Simulation summary

formula	system	method	remark	O 1s binding energy shift without final-state effects, relative to the O average in the defect-free film [eV]	initial-state contribution to the O 1s binding energy shift, referenced to the same atom with no defect present [eV]
amorphous In-Ga-Zn oxide (In:Ga:Zn = 3:2:1)	O atom (bonded to 2 In and 1 Ga; 2.71 Å from the defect) at an O vacancy (charge 0; the missing O was bonded to 2 In and 1 Ga; nearest metals In at 1.5 Å, In at 1.8 Å, Ga at 2.2 Å, In at 3.6 Å and Ga at 3.7 Å)	r2SCAN	not checked against measurements; a learned potential made the glass; the structure isn't a minimum in HSE06; with the core hole its sign may differ	-0.56	0.24
amorphous Ga-Zn oxide (Ga:Zn = 2:1)	O atom (neighbours Ga at 1.85 Å (which has 4 O), Zn at 1.87 Å (4 O), Zn at 1.95 Å (4 O); 3.83 Å from the defect) at an O vacancy with one H 4.1 Å away (charge -1; as H on metal; the missing O was bonded to 2 Ga and 1 Zn; the metals nearest to the vacant site are Zn at 1.3 Å, Ga at 1.4 Å, Ga at 2.5 Å, Ga at 3.3 Å and Ga at 3.7 Å)	r2SCAN	not checked against measurements; a learned potential made the glass; metals trap two of the electrons; includes a lasting rearrangement of the glass; without the cell's charged background, about 0.2 eV higher per unit of positive charge; with the core hole its sign may differ	-0.76	-0.83